Calculations on Lu on the Y site (next to 6 S) in monoclinic Y₆Se₂S₃ [C2/m] (substitution level 1/18) with GGA-PBEsol yield a substitutional energy of 0.41 eV.
With GGA-PBEsol, we obtain for Bi on the Sn site (site 1 of 2) in orthorhombic PbSn₃Te₄ [Cmmm] (substitution level 1/12) a substitutional energy of 0.69 eV.
Calculations on Ti on the Nb site in hexagonal NbNiB [P-62m] (substitution level 1/9) with r²SCAN yield a substitutional energy of -0.34 eV.
Calculations on W on the Si site in hexagonal Y₅Si₃ [P6₃/mcm] (substitution level 1/12) with r2SCAN+SOC (remark: doubtful: it includes the strain energy of another functional's geometry) yield a substitutional energy of 4.18 eV.
Calculations on Sn on the Fe site in tetragonal FeCu₄S₄ [I-42m] (substitution level 1/4) with r²SCAN yield a substitutional energy of 2.22 eV.
With MACE-MPA-0 (machine-learned potential), we obtain for Br on the Se site in rhombohedral Pd₃Se₂ [R3] (substitution level 1/14) a substitutional energy of 0.66 eV.
With r²SCAN, we obtain for Ga on the Al site (next to 3 Mg and 6 Y) in trigonal MgYAl [P31m] (substitution level 1/9) a substitutional energy of -0.63 eV.
Calculations on Cu on the Fe site in tetragonal ScFe₄P₂ [P4₂/mnm] (substitution level 1/16) with MACE-MPA-0 (machine-learned potential) yield a substitutional energy of 0.70 eV.
With GGA-PBEsol, we obtain for C substituting for N in In3Ga3N2As4 [Cm] (1 in 6) a substitutional energy of 2.02 eV.
With HSE06, we obtain for P on the Se site (site 3 of 3) in monoclinic Sb₂Se₃ (antimony triselenide) [P2₁/m] (substitution level 1/24) (remark: doubtful: it includes the strain energy of another functional's geometry) a substitutional energy of 1.31 eV.
Calculations on Pt on the Ir site (site 1 of 2) in tetragonal Ti₂MnIr₂NiAl₂ [P-4m2] (substitution level 1/8) with r²SCAN yield a substitutional energy of 0.06 eV.
With r²SCAN, we obtain for Hf on the Sr site (next to 4 In and 3 Sn) in monoclinic Sr₂InSn [P2₁/m] (substitution level 1/16) a substitutional energy of 2.14 eV.